r2SCAN+rVV10 predicts that AlO(NO3) (Pca21) has a heat of formation of -1.45 eV per atom.

r2SCAN predicts that IrLi4O4 (P2/c, no. 13) (remark: the magnetic order is undecided) has a maximum magnetic moment on an individual atom of 0.45 μ_B, a net magnetization of 0.13 T and a FM stabilisation energy against the most favourable competing order of 1 meV per magnetic atom.

PBEsol gives Pd3Ni2 (P4/nmm, no. 129) a shear modulus of 75 GPa and a Young's modulus of 202 GPa.

r2SCAN+U gives NbNi3O6 (R-3, no. 148) (remark: the magnetic order is undecided) a magnetic moment of 0.20 Bohr magnetons per atom.